monoclinic ZrO2(001) surface bearing 7.5 bridging OH groups per nm², etch step *Zr + *OH + HI(g) → *Zr-I + H2O(g) (HI turning OH into H2O), 1.07 nm² supercell by r2SCAN+rVV10 -> Zr-I distance at the transition state (a bond that the reaction forms) 3.54 Å, O-H distance at the transition state (a bond that the reaction forms) 1.65 Å, I-H distance at the transition state (a bond that the reaction breaks) 1.70 Å, O-Zr distance at the transition state (a bond that the reaction breaks, shorter of two) 2.22 Å, O-Zr distance at the transition state (a bond that the reaction breaks, longer of two) 2.33 Å
a Ga dangling bond (backed by two As and one O) near the interface of Al2O3 on cation-terminated In0.5Ga0.5As(001), 0.5 Å into the In0.5Ga0.5As from interface 2, the lower cation-terminated (001) face of In0.5Ga0.5As against Al2O3, total charge 0, reaction: Ga• + H2S → Ga-SH + H by RPBE (remark: one path at one site in one model; the released atom ends up bonded, not free; not checked against measurements) -> forward barrier 0.96 eV
(101)-oriented alpha-cristobalite SiO2 with 4.9 Q3 Si-OH surface sites per nm², band of the Mo-O stretch of O bonded to Mo (one mode per cell) at the reacting site after the step O-MoOCl3* + H2S → O-MoOCl2(SH)* + HCl (earlier: MoOCl4 binds at O-H and loses Cl as HCl), 1.6 nm² supercell by rev-vdW-DF2 (remark: the product may have lower forms) -> mean length of the stretching bonds 1.673 Å
bixbyite In2O3 (space group Ia-3), N on O's site next to interstitial H, net spin 0 μB at charge +2 and 1 μB at charge +1, in a metastable form at charge +2 by DFT (r2SCAN) (remark: one charge is never the lowest (negative U); one vibration describes it poorly; the host also self-traps holes; such barriers missed their lab check, and real ones can be far lower) -> classical capture barrier from the configuration-coordinate curves (hole capture at charge +1) 0.65 eV
monoclinic HfO2 (space group P21/c), Lu on Hf's site next to Sn on Hf's site, charge +1, spin 1, about C1 symmetry, nucleus: Sn with 6 O at 2.00 to 2.14 Å, part of the defect, 4.49 Å from the atom with the most spin by DD-PBE0 on HSE06 geometries -> net spin on the atom (in its Voronoi cell) -0.007 electrons
Hf atom occupying an Ta site in amorphous TaB2, avg. over sites by DFT (r2SCAN) (remark: not checked against measurements; a learned potential made the glass) -> substitution energy (against bulk Hf and bulk Ta) -0.55 eV
O vacancy near an interface of the ZrO2/SiO2/Si(001) stack, located 0.1 Å into the amorphous ZrO2 film from interface 3, the second SiO2/ZrO2 interface, bonded to 1 Si atoms and 2 Zr atoms by TASK (remark: one site in one model; a lower structure may be missing; the same calculation in HSE06 missed its lab check) -> transition level above valence band of Si (+2/0) 0.08 eV
4H-SiC (space group P63mc, #186), P_C–Be_Si complex, 4H polytype, charge 0, spin 1/2, on the hexagonal site of Si and the quasi-cubic site of C, about C1 symmetry, nucleus: C with 4 Si at 1.88 to 1.90 Å, 3.27 Å from the atom with the most spin by DD-PBE0 on HSE06 geometries -> isotropic ¹³C hyperfine coupling a 5.12 MHz, axial ¹³C hyperfine coupling b (A∥ = a + 2b) 3.91 MHz, net spin on the atom (in its Voronoi cell) 0.035 electrons
zinc-blende InP (space group F-43m), N on P's site next to P on In's site, charge 0, atom: P with 3 P at 2.26 Å, part of the defect by PBEsol ΔSCF on r2SCAN geometries (remark: such values missed their lab check, which had only other elements; one k-point can split like atoms by about 0.3 eV) -> core-level P 2p binding-energy shift (relative to the perfect crystal) 1.59 eV
wurtzite GaN (space group P63mc), Mn on Ga's site next to Sc on Ga's site, charge +2, spin 1, about Cs symmetry, nucleus: Ga with 4 N at 1.92 to 2.04 Å, 3.2 Å from the atom with the most spin, mean of 2 alike by hybrid DFT (HSE06) (remark: the isotropic part lacks core polarization) -> isotropic ⁶⁹Ga hyperfine coupling a 25.4 MHz, axial ⁶⁹Ga hyperfine coupling b (A∥ = a + 2b) 1.78 MHz
A-La2O3, Si_La–Hf_La complex, energetically preferred configuration in each charge state by hybrid DFT (HSE06) (remark: not checked against measurements) -> lowest principal value of the elastic dipole (positive if it expands the crystal) (charge +2, Fermi level at the valence band top) -19.7 eV, middle principal value of the elastic dipole (positive if it expands the crystal) (charge +2, Fermi level at the valence band top) -15.6 eV, highest principal value of the elastic dipole (positive if it expands the crystal) (charge +2, Fermi level at the valence band top) 4.1 eV
anatase-type TiO2 with 4 substitutional Sb and 1 vacancy, all on the Ti sublattice, per 16-formula-unit cell, space group P1, fully optimized lattice, most stable atomic arrangement found by HSE06 on r2SCAN+rVV10 geometries (remark: not checked against measurements) -> computed band gap 4.16 eV
reaction Ru(dmpd)2* → Ru(CH3C(CH)CHC(CH2)CH3)(dmpd)* + H* on Ru(0001), dmpd: 2,4-dimethylpentadienyl by rev-vdW-DF2 (remark: this method missed its lab check) -> activation barrier from the adsorbed reactant 0.23 eV, energy of the transition state relative to the gas-phase reactant -1.23 eV
Co_i in amorphous HfAl2O5, charge state +3, E_F at midgap, averaged over the lowest-energy site of each cell by PBEsol on r2SCAN geometries (remark: not checked against measurements; a learned potential made the glass) -> solution energy (against bulk Co) 2.80 eV, solution energy (against a free Co atom) -3.02 eV
hydroxylated α-Al2O3 (0001) with a bridging OH density of 15.3 nm⁻², reaction O-H* + Ti(OEt)4 → O-Ti(OEt)3* + EtOH (first ligand exchange), 1.37 nm² surface cell by rev-vdW-DF2//r2SCAN+rVV10 (remark: not checked against measurements) -> adsorption energy before reaction (negative if bound) -1.45 eV, reaction energy (from the separated reactants to the separated products) -0.80 eV, reaction energy (from the separated reactants to the separated products, at the best site found) -1.06 eV, reaction energy (from the separated reactants to the adsorbed products, before desorption) -1.63 eV, desorption energy of the gaseous product 0.83 eV
the reaction [CH3][N]1[SiH]2[N]([CH3])[C]12[CH3]* → [CH3][N]1[Si]2[N]([CH3])[C]12[CH3]* + H* on Co(0001) by RPBE//rev-vdW-DF2 (remark: not checked against measurements) -> reaction energy (each species adsorbed separately) -0.26 eV